Simulation summary

Q: What does r²SCAN on HSE06 geometries give for a substitutional Hf impurity at the Al site complexed with a substitutional C impurity at the N site in w-AlN (charge +1, spin 1/2, about C3v symmetry, nucleus: Al with 3 N at 1.87 to 1.89 Å and 1 C at 1.97 Å, 1.97 Å from the atom with the most spin, mean of 3 alike)?
A: The ²⁷Al quadrupolar coupling constant is 2.71 MHz and the Voronoi spin population of the atom is 0.003 electrons.

Q: What does PBEsol on HSE06 geometries give for a substitutional Hf impurity at the Al site in theta-Al2O3 (space group C2/m) (charge 0, spin 1/2, on the Al site with 6 O at a mean 1.93 Å, about Cs symmetry, nucleus: Al with 4 O at 1.76 to 1.79 Å, 3.0 Å from the atom with the most spin, mean of 2 alike) (remark: the sign means little, as η is near 1)?
A: The ²⁷Al quadrupolar coupling constant is -4.86 MHz.